{"compound": "Zn2OS", "space_group": "I-42d", "system": "(110) slab, film thickness 7.0 Å", "method": "SevenNet-0 (machine-learned potential)", "surface energy per unit area [J/m2]": 0.51}
{"compound": "MgZnSi2O6", "space_group": "C2/c", "method": "rigid-ion Morse (force field)", "lowest ω_opt(Γ) (< 0 if imaginary) [cm^-1]": 115.4}
{"compound": "TlCrC2O6", "space_group": "R-3", "system": "neutral Cr_i center, 30-site supercell", "method": "MGGAC", "total magnetization of the cell [μB]": 15, "maximum local spin moment [μB]": 4.154}
{"compound": "Mg3WO6", "space_group": "P2_1/c", "system": "(010) slab, film thickness 10.6 Å", "method": "HSE06 hybrid DFT", "computed band gap Eg [eV]": 4.36}
{"compound": "HfAu5", "space_group": "Cmmm", "method": "SevenNet-l3i5 (machine-learned potential)", "lowest ω_opt(Γ) (< 0 if imaginary) [cm^-1]": 42.05}
{"compound": "K2TaNbO6", "space_group": "Fm-3m", "method": "HSE06 hybrid DFT", "crystal density [g/cm3]": 5.883, "mean NN distance [Å]": 2.155, "length of lattice vector a [Å]": 7.968, "Ta–neighbour distance averaged over the 6 closest atoms [Å]": 1.995, "Nb–neighbour distance averaged over the 6 closest atoms [Å]": 1.989}
{"compound": "Hf6PdAs2", "space_group": "P31m", "system": "Ta substituting for Hf (4-fold site), 1 in 18", "method": "SOGGA", "density of states N(E) averaged over approximately EF ± 0.4 eV [states/eV per atom]": 0.596}
{"compound": "SrPt3Ga2", "space_group": "P6/mmm", "system": "neutral Ga_Pt center, 36-site supercell", "method": "HSE06 hybrid DFT", "density of states N(E) averaged over approximately EF ± 0.4 eV [states/eV per atom]": 0.274}
{"compound": "Cd3Hg2Se2Te3", "space_group": "Cm", "method": "OFR2", "remark": "doubtful: it includes the strain energy of another functional's geometry", "formation enthalpy [eV/atom]": -0.38}
{"compound": "CuAg3Zn2Zr2Se8", "space_group": "C2", "method": "HSE06 hybrid DFT", "strong-absorption onset (α = 10 μm⁻¹) [eV]": 2.737, "R at 589 nm [%]": 28.54, "index of refraction n for 589 nm light": 3.293, "extinction coefficient κ (λ = 589 nm)": 0.051, "index of refraction n for 193 nm light": 1.941, "extinction coefficient κ (λ = 193 nm)": 1.489}
{"compound": "CaMgTaN3", "space_group": "P2_1/m", "system": "(001) slab, film thickness 7.7 Å", "method": "HSE06 hybrid DFT", "electron affinity [eV]": 2.97}
{"compound": "WRh3", "space_group": "C2/m", "system": "neutral N_i center, 32-site supercell", "method": "DFT-LDA", "density of states N(E) averaged over approximately EF ± 0.4 eV [states/eV per atom]": 0.779}
{"compound": "Sr3Zn11", "space_group": "C2/m", "system": "neutral O_i center, 28-site supercell", "method": "vdW-DF2", "density of states N(E) averaged over approximately EF ± 0.4 eV [states/eV per atom]": 0.368}
{"compound": "Y2AuP2O", "space_group": "C2/m", "method": "HSE12", "remark": "doubtful: the average over energy may be far from the value at the Fermi level itself, and can even change the other way", "density of states N(E) averaged over approximately EF ± 0.4 eV [states/eV per atom]": 0.030}
{"compound": "LaRhNP", "space_group": "P4/nmm", "system": "(100) surface, 3.9 Å film", "method": "mBEEF", "remark": "doubtful: it includes the strain energy of another functional's geometry", "surface energy per unit area [J/m2]": 1.08}
{"compound": "Hf2TiMoN2", "space_group": "Amm2", "system": "(010) slab, film thickness 11.2 Å", "method": "TM", "density of states N(E) averaged over approximately EF ± 0.2 eV [states/eV per atom]": 0.639}